We ran RPBE-D3//r2SCAN+rVV10 on adsorbed BH₃ on alpha-quartz SiO₂(0001), 9.7 geminal SiOH/nm² (coverage 0.70 per nm², intact) (remark: the same calculation in r2SCAN+rVV10 missed its lab check) and found that its E_ads (vs. ½ B₂H₆) is 0.28 eV. We ran RPBE-D3//r2SCAN+rVV10 on AlMe2Cl adsorbed on amorphous Ta2O5 with 4.7 OH per nm² (coverage 0.79 per nm², intact) (remark: not checked against measurements; one small patch, and a learned potential made the glass; the surface is metastable, as it has a lower form) and found that its E_ad with ½ E([AlMe2Cl]2) as the gas-phase reference is -1.29 eV. When the reaction As4(g) → As4* (adsorption of a growth species) on clean Si(001)-2×1 (2.36 nm² cell) is calculated with RPBE//r2SCAN+rVV10 (remark: not checked against measurements), the energy of the adsorbed system relative to the separated surface and adsorbate is -0.39 eV. We ran ωB97M-V//r2SCAN+rVV10 on AlMe2Cl adsorbed on AlN(0001), with three F for every four top Al atoms (coverage 1.00 per nm², intact) (remark: not checked against measurements; the slab has an unscreened polarization field; at best metastable, as a reacted form is lower in r2SCAN+rVV10; a bond of the surface opens) and found that its E_ad with ½ E([AlMe2Cl]2) as the gas-phase reference is -2.50 eV. When the H adatom on the Al-terminated RuAl(100) surface (1.4 H atoms/nm², most stable site) is calculated with BEEF-vdW on rescaled rev-vdW-DF2 geometries (remark: the same calculation in rev-vdW-DF2 missed its lab check on pure metals), the ΔE_H = E(H*) − E(*) − ½ E(H₂, gas) is -0.23 eV. We ran HSE06-D3//r2SCAN+rVV10 on AlMe2Cl adsorbed on bare InP(110) (coverage 0.68 per nm², intact) (remark: the same calculation in r2SCAN+rVV10 missed its lab check) and found that its E_ad with ½ E([AlMe2Cl]2) as the gas-phase reference is -1.34 eV. We ran r2SCAN+rVV10 on AlCl₃ on hydroxylated monoclinic ZrO₂(-111) with 4.5 bridging OH per nm² (coverage 0.75 per nm², intact) (remark: not checked against measurements; a bond of the surface opens) and found that its E_ads (vs. ½ Al₂Cl₆) is -3.00 eV. When AlCl₃ on the Si₀.₅Ge₀.₅(100) surface bearing OH on Si and H on Ge of every dimer in the alternate-side configuration (coverage 0.82 per nm², intact) is calculated with ωB97M-V//r2SCAN+rVV10 (remark: not checked against measurements; one random arrangement of the alloy), the E_ads (vs. ½ Al₂Cl₆) is -1.28 eV. We ran r2SCAN+rVV10 on AlCl₃ adsorbate on Ge(110) with a complete Ge–H termination layer (coverage 0.74 per nm², intact) (remark: not checked against measurements) and found that its E_ads (vs. ½ Al₂Cl₆) is -0.04 eV. When one Ar atom on free-standing monolayer h-BN with a divacancy is calculated with HSE06-D3(BJ) on r2SCAN+rVV10 geometries (remark: r2SCAN+rVV10 missed its lab check on the few such cases measured), the ΔE_ads in the physisorption well (negative when bound) is -0.094 eV. When atomic C on the stepped Ir(211) surface (1.4 C atoms/nm², most stable site) is calculated with r2SCAN+rVV10 on rescaled rev-vdW-DF2 geometries (remark: the same calculation in rev-vdW-DF2 missed its lab check on pure metals), the C adsorption energy relative to gas-phase CH₄ − 2 H₂ (negative = exothermic) is 1.32 eV. We ran RPBE on rescaled rev-vdW-DF2 geometries on atomic H on the Si-terminated tetragonal MoSi2(112) surface (1.2 H atoms/nm², most stable site) (remark: the same calculation in rev-vdW-DF2 missed its lab check on pure metals) and found that its ΔE_H = E(H*) − E(*) − ½ E(H₂, gas) is -0.48 eV.